1. amorphous SiO2 on amorphous InGaZnO4, O atom (bonded to 1 Si at 1.63 Å and 2 In at 2.19 to 2.44 Å; 3.4 Å from the defect's centre; 1.8 Å into the amorphous InGaZnO4 from the interface) at an O vacancy with added N (charge -1; 1.3 Å into the amorphous InGaZnO4 from the interface) in a stack: PBEsol ΔSCF on HSE06 geometries (remark: atoms' shifts narrowly missed their lab check; one small model of the interface) O 1s chemical shift relative to the same atom in the absence of the defect -0.52 eV, O 1s chemical shift due to initial-state effects, relative to the same atom in the defect-free system -0.41 eV, final-state (screening) contribution to the O 1s binding energy shift relative to the same atom in the defect-free structure -0.11 eV
2. beta-Ga2O3, tin–magnesium complex (Sn_Ga–Mg_Ga), charge 0, on the Ga site with 6 O at 1.94 to 2.07 Å, atom: O with 1 Ga at 1.82 Å, 1 Sn at 1.99 Å and 1 Mg at 2.04 Å, 2.0 Å from the defect: PBEsol ΔSCF on r²SCAN geometries (remark: such values missed their lab check) O 1s core-level shift relative to the same site in the perfect crystal -0.09 eV, O 1s BE shift referenced to the mean over O sites in the pristine host -0.31 eV
3. amorphous In-Ga oxide (In:Ga = 1:2), O atom (neighbours Ga at 1.84 Å (which has 4 O), In at 2.10 Å (6 O), In at 2.16 Å (5 O); 2.51 Å from the defect) at interstitial H (charge -1; as H on metal; nearest metals In at 1.8 Å, In at 1.9 Å, Ga at 2.6 Å, Ga at 3.0 Å and Ga at 3.1 Å): r²SCAN ΔSCF (remark: not checked against measurements; a learned potential made the glass; usually not the lowest form at this charge; includes a lasting rearrangement of the glass; without the cell's charged background, about 0.2 eV higher per unit of positive charge) O 1s BE shift vs. mean O BE of the defect-free film -0.32 eV
4. HfSiO4 in I41/amd, N on O's site next to interstitial H, charge +2, atom: O with 1 N at 1.51 Å, 1 Si at 1.75 Å and 2 Hf at 2.42 to 2.43 Å, 1.5 Å from the defect: r²SCAN ΔSCF (remark: such values missed their lab check) O 1s binding energy shift with respect to the pristine bulk 3.37 eV, O 1s BE shift due to initial-state effects, relative to the perfect lattice 3.68 eV, final-state relaxation contribution to the O 1s BE shift from the perfect-lattice value -0.31 eV
5. hexagonal La2O3 in P-3m1, Sc on La's site, charge 0, atom: O with 1 Sc at 2.02 Å and 3 La at 2.38 Å, 2.0 Å from the defect: PBEsol ΔSCF on r²SCAN geometries (remark: such values missed their lab check) O 1s core-level shift relative to the same site in the perfect crystal 0.41 eV, O 1s BE shift referenced to the mean over O sites in the pristine host 0.54 eV
6. amorphous phase of In-Ga-Zn-O with 3:2:1 cation stoichiometry, O atom (of a hydroxyl; neighbours Ga at 1.95 Å (which has 4 O), In at 2.20 Å (5 O), In at 2.35 Å (6 O); H at 0.990 Å; 0.99 Å from the defect) at interstitial H (charge +1; as a hydroxyl; nearest metals Ga at 2.4 Å, In at 2.5 Å, In at 2.8 Å, In at 2.9 Å and In at 3.0 Å): LAK ΔSCF on r²SCAN geometries (remark: a learned potential made the glass; without the cell's charged background, about 0.2 eV higher per unit of positive charge) O 1s BE shift vs. mean O BE of the defect-free film 2.20 eV
7. SiO2(101) (α-cristobalite, single SiOH: 4.9 nm⁻²), O atom (in GeH3O3; bonded to H and O; accepting an H bond from O, donating an H bond to O) of the adsorbed product of the step O-GeH3* + O3 → O-GeH2(OOOH)* (earlier: Ge2H6 binds at O-H and loses GeH3 as GeH4; GeH3 = germyl), θ = 0.61 nm⁻²: r²SCAN ΔSCF on r²SCAN+rVV10 geometries (remark: not checked against measurements; the product may have lower forms) BE(O 1s) − BE(O 1s, O bonded to O in O3 gas) -2.27 eV, O 1s BE shift due to initial-state effects (reference: O attached to one O in an isolated O3 molecule) -1.01 eV, final-state contribution to the O 1s core-level shift relative to O bonded to O in gas-phase O3 -1.26 eV
8. amorphous Ga-Zn oxide (Ga:Zn = 5:1), O atom (neighbours Ga at 1.85 Å (which has 4 O), Ga at 1.92 Å (4 O), Ga at 1.97 Å (4 O); 1.42 Å from the defect) at an O vacancy (charge +2; the missing O was bonded to 3 Ga; nearest metals Ga at 2.0 Å, Ga at 2.2 Å, Ga at 2.2 Å, Ga at 3.1 Å and Ga at 3.6 Å): r²SCAN ΔSCF (remark: not checked against measurements; a learned potential made the glass; without the cell's charged background, about 0.2 eV higher per unit of positive charge) O 1s BE shift vs. mean O BE of the defect-free film 0.83 eV
9. amorphous Al2O3 film on amorphous In3GaZn2O8, O atom (bonded to 2 Ga at 1.81 to 1.91 Å and 1 Zn at 1.94 Å; 2.7 Å from the defect's centre; 2.3 Å into the amorphous In3GaZn2O8 from the interface) at an O vacancy with added NH (charge +3; spin moment 1 μB; 1.0 Å into the amorphous In3GaZn2O8 from the interface) in a stack: r²SCAN ΔSCF on HSE06 geometries (remark: atoms' shifts narrowly missed their lab check; one small model of the interface; the mean of any spin-split line; includes a wider rearrangement of the stack; atoms move off their sites) O 1s chemical shift relative to the same atom in the absence of the defect 0.47 eV
10. monoclinic HfO2, zirconium–tin complex (Zr_Hf–Sn_Hf), charge -2, atom: O with 1 Zr at 1.98 Å, 1 Hf at 2.08 Å and 1 Sn at 2.17 Å, 2.0 Å from the defect: HSE06 ΔSCF on r²SCAN geometries (remark: such values missed their lab check) O 1s core-level shift relative to the same site in the perfect crystal -0.88 eV, O 1s BE shift referenced to the mean over O sites in the pristine host -1.14 eV
11. uncovered (111) face of copper, O atom (bonded to C; one of 2 alike) of intact adsorbed RuCpEt(CO)2, θ = 1.14 nm⁻²: PBEsol ΔSCF on r²SCAN+rVV10 geometries (remark: not checked against measurements) core-level O 1s binding-energy shift (relative to O bonded to C in gaseous RuCpEt(CO)2, after adding the adsorbate-free surface's work function) -2.14 eV
12. a-InZnO (In:Zn = 5:1), O atom (of those within 4 Å) whose 1s level changes most at an O vacancy (charge +2): r²SCAN ΔSCF (remark: not checked against measurements; a learned potential made the glass; without the cell's charged background, about 0.2 eV higher per unit of positive charge; some sites aren't minima in HSE06; some sites include a lasting rearrangement of the glass) O 1s core-level shift (CLS) averaged over the 13 sites with 4 In as bonded neighbours and referenced to the mean O binding energy in the defect-free film 0.44 eV
13. film of HfO2 on SiO2-covered Si(110), O atom (bonded to 2 Si at 1.62 to 1.63 Å with an angle of 132°; 2.6 Å from the defect's centre; 2.2 Å into the amorphous SiO2 from the SiO2/HfO2 interface nearest the channel's upper face) at an O vacancy (charge 0; 1.0 Å into the amorphous SiO2 from the SiO2/HfO2 interface nearest the channel's upper face) in a stack: HSE06 ΔSCF (remark: atoms' shifts narrowly missed their lab check; one small model of the interface) shift in the oxygen 1s binding energy from its average in the interior of the amorphous SiO2 on the channel's upper face in the structure without the defect -0.11 eV
14. (2×2)-O_hcp/Ru(0001) at θ_O = 0.25, O atom (bonded to P, and to Ru of the surface) of intact adsorbed BuPO3H2, θ = 0.57 nm⁻²: r²SCAN ΔSCF on r²SCAN+rVV10 geometries (remark: not checked against measurements) core-level O 1s binding-energy shift (relative to O bonded to P in gaseous BuPO3H2, after adding the adsorbate-free surface's work function) -0.41 eV, initial-state part of the O 1s shift (relative to O bonded to P in gaseous BuPO3H2, after adding the adsorbate-free surface's work function) 2.16 eV, final-state (screening) part of the O 1s shift (relative to O bonded to P in gaseous BuPO3H2, after adding the adsorbate-free surface's work function) -2.57 eV
15. Al2O3-covered Si(001), O atom (bonded to 3 Al at 1.79 to 1.98 Å; 2.0 Å from the defect's centre; 2.5 Å into the amorphous Al2O3 from the interface) at an O vacancy (charge +2; 3.8 Å into the amorphous Al2O3 from the interface) in a stack: r²SCAN ΔSCF on HSE06 geometries (remark: atoms' shifts narrowly missed their lab check; one small model of the interface; includes a wider rearrangement of the stack; an unsure alignment) O 1s chemical shift relative to the same atom in the absence of the defect 0.57 eV
16. amorphous In-Ga oxide (In:Ga = 2:1), O atom (neighbours Ga at 1.90 Å (which has 4 O), Ga at 1.90 Å (4 O), In at 2.08 Å (6 O); 2.56 Å from the defect) at an O vacancy holding one H (charge -1; as H on metal; the missing O was bonded to 1 In and 2 Ga; nearest metals Ga at 1.8 Å, Ga at 2.0 Å, In at 2.4 Å, Ga at 2.8 Å and In at 3.1 Å): HSE06 ΔSCF on r²SCAN geometries (remark: not checked against measurements; a learned potential made the glass; it may ionize in a larger cell; metals trap two of the electrons, and in HSE06 such forms are almost never as stable as charge +1; without the cell's charged background, about 0.2 eV higher per unit of positive charge) O 1s BE shift vs. mean O BE of the defect-free film 0.06 eV